Within WC, O₄PdPtRb₂ [C2] (C2 order) (remark: doubtful: it includes the strain energy of another functional's geometry) is found to have an E_form of -1.00 eV/atom.
Within GAM, PtV [Pm3̄m] is found to have an E_form of -0.19 eV/atom.